DFT results

crystal; space group; case; functional; remark; result
monoclinic ZrO₂; #14; C(O)-Al(Zr), charge +2, spin 1/2, on the O site with 3 Zr at a mean 2.09 Å, about C1 symmetry, nucleus: O with 1 Al at 1.88 Å and 3 Zr at 2.19 to 2.30 Å, 2.72 Å from the atom with the most spin; PBEsol on HSE06 geometries; -; "¹⁷O isotropic hyperfine coupling constant -6.91 MHz; uniaxial hyperfine constant b of the oxygen-17 nucleus (A∥ = a + 2b) -2.24 MHz; atomic spin population (Voronoi partitioning) 0.015 electrons"
α-Al₂O₃; #167; Pt(Al), charge +2, spin 1/2, about C1 symmetry, nucleus: O with 4 Al at 1.85 to 2.00 Å, 3.49 Å from the atom with the most spin; HSE; -; "¹⁷O isotropic hyperfine coupling constant -3.28 MHz; uniaxial hyperfine constant b of the oxygen-17 nucleus (A∥ = a + 2b) -5.44 MHz; quadrupolar coupling constant χ of oxygen-17 1.95 MHz; asymmetry of the EFG tensor 0.61; atomic spin population (Voronoi partitioning) 0.029 electrons; PAW-sphere s spin population of the atom 0.001 electrons"
ferroelectric orthorhombic HfO₂; -; Zr(Hf)-C(O), charge -1, spin 1/2, on the O site with 4 Hf at a mean 2.18 Å, about C1 symmetry, nucleus: O with 3 Hf at 2.08 to 2.12 Å, 4.26 Å from the atom with the most spin; DD-PBE0 on HSE06 geometries; "this charge is never the stable one; the electron may be partly the host's own"; "¹⁷O isotropic hyperfine coupling constant -9.80 MHz; uniaxial hyperfine constant b of the oxygen-17 nucleus (A∥ = a + 2b) -2.84 MHz; quadrupolar coupling constant χ of oxygen-17 1.81 MHz; atomic spin population (Voronoi partitioning) 0.016 electrons"
alpha-quartz SiO2; P3221; N on O's site next to interstitial Li, charge -1, spin 1/2, about C1 symmetry, nucleus: O with 2 Si at 1.61 to 1.63 Å, 3.29 Å from the atom with the most spin; DD-PBE0 on HSE06 geometries; this charge is never the stable one; "¹⁷O isotropic hyperfine coupling constant -14.9 MHz; uniaxial hyperfine constant b of the oxygen-17 nucleus (A∥ = a + 2b) -2.27 MHz; quadrupolar coupling constant χ of oxygen-17 -5.71 MHz; atomic spin population (Voronoi partitioning) 0.028 electrons"